Simulation summary

Task: estimate the r2SCAN result for Cu₂FeCrS₄ [No. 121].
Answer: total magnetic moment per atom 0.25 Bohr magnetons per atom

Q: What does r2SCAN+U give for Cs₃Mn₅O₁₂ [No. 1] (remark: the magnetic order is undecided)?
A: The total magnetic moment per atom is 0.30 Bohr magnetons per atom.

Q: What does r2SCAN give for marcasite iron ditelluride (no spin)?
A: The mass density is 8.13 g/cm3 and the cohesive energy (E_coh) is 3.13 eV per atom.
As measured, FeTe2 (Pnnm) has a density of 8.094 g/cm³ (300 K) and a cohesive energy of 3.02 eV per atom (atomization enthalpy at 298 K, from formation enthalpy).

Task: estimate the r2SCAN+U result for Fe₁₅Si₈O₃₂ [No. 12].
Answer: volume 10.1 Å3/atom

Task: estimate the r2SCAN+rVV10 result for Tl2ReCl6 [Fm-3m].
Answer: maximum spin polarization of the current over all directions 0.0 %, maximum altermagnetic splitting ΔE_max 0.00 eV and average altermagnetic spin splitting 0.000 eV

Task: estimate the r2SCAN+rVV10 result for K₃Sn₅Cl₃F₁₀ [No. 63].
Answer: layer exfoliation energy 17.1 meV Å⁻², depth of the highest occupied state below the vacuum level in an isolated layer 5.67 eV, areal magnetization of an isolated monolayer 0 μB per nm², computed monolayer Eg,dir − Eg 0.29 eV and computed bandgap difference ΔEg (isolated layer minus bulk crystal) 0.26 eV

Task: estimate the r2SCAN result for KAcF₄ [No. 31].
Answer: heat of formation -4.03 eV per atom

Q: What does r2SCAN give for CoO2 [R-3m]?
A: The heat of formation is -1.00 eV per atom.

Task: estimate the HSEsol result for Cs₂CuAuBr₆ [No. 139].
Answer: volume 31.5 Å3/atom

Q: What does r2SCAN+rVV10 give for Hf3As2Te2 [R-3m]?
A: The heat of formation is -1.07 eV per atom.

Q: What does r2SCAN give for modified pyrochlore RbFe₂F₆?
A: The total magnetic moment per atom is 0.02 Bohr magnetons per atom.

Q: What does rev-vdW-DF2 give for NH₃Br [No. 8]?
A: The mass density is 1.81 g/cm3.